DFT results

The fluorine-hydrogen pair (F<sub>O</sub>–H<sub>i</sub>) in zircon-type ZrSiO<sub>4</sub> (defect charge +1, electron spin 1/2, point symmetry ~C1) was studied in r²SCAN on HSE06 geometries (remark: this charge is never the stable one), where its combined contribution of all fluorine atoms to the net spin magnetisation equals 0.03 electrons, its combined contribution of all hydrogen atoms to the net spin magnetisation equals 0.01 electrons, its combined contribution of all oxygen atoms to the net spin magnetisation equals 0.18 electrons, its combined contribution of all silicon atoms to the net spin magnetisation equals 0.02 electrons and its combined contribution of all zirconium atoms to the net spin magnetisation equals 0.76 electrons.
The fluorine-lanthanum pair (FO–LaHf) in ferroelectric orthorhombic hafnium(IV) oxide (charge state -1, total spin 1/2, O site with CN = 3 (avg. O–Hf 2.10 Å), point group ≈ C1) was studied in DD-PBE0 on HSE06 geometries (remark: this charge is never the stable one; the electron may be partly the host's own), where its combined contribution of all fluorine atoms to the net spin magnetisation equals 0.01 electrons, its combined contribution of all hafnium atoms to the net spin magnetisation equals 0.62 electrons, its combined contribution of all lanthanum atoms to the net spin magnetisation equals 0.00 electrons and its combined contribution of all oxygen atoms to the net spin magnetisation equals 0.37 electrons.
Within HSE06, N on O's site next to interstitial F in monoclinic ZrO2 (P21/c) (charge -1, spin 1/2, on the O site with 3 Zr at a mean 2.09 Å, about C1 symmetry) (remark: this charge is never the stable one) is found to have a combined contribution of all fluorine atoms to the net spin magnetisation of 0.08 electrons, a combined contribution of all nitrogen atoms to the net spin magnetisation of 0.80 electrons, a combined contribution of all oxygen atoms to the net spin magnetisation of 0.12 electrons and a combined contribution of all zirconium atoms to the net spin magnetisation of 0.00 electrons.
Within r²SCAN on HSE06 geometries, the fluorine-fluorine pair (FO–FO) in hafnon (hafnium(IV) silicate) (defect charge +1, electron spin 1/2, point symmetry ~C2) (remark: this charge is never the stable one) is found to have a combined contribution of all fluorine atoms to the net spin magnetisation of 0.22 electrons, a combined contribution of all hafnium atoms to the net spin magnetisation of 0.02 electrons, a combined contribution of all oxygen atoms to the net spin magnetisation of 0.19 electrons and a combined contribution of all silicon atoms to the net spin magnetisation of 0.57 electrons.
Within HSE06, the zinc-fluorine pair (Zn<sub>Ga</sub>–F<sub>i</sub>) in gallium mononitride (Q = -1, S = 1/2, point group ~Cs) is found to have a combined contribution of all fluorine atoms to the net spin magnetisation of 0.07 electrons, a combined contribution of all gallium atoms to the net spin magnetisation of -0.01 electrons, a combined contribution of all nitrogen atoms to the net spin magnetisation of 0.94 electrons and a combined contribution of all zinc atoms to the net spin magnetisation of 0.00 electrons.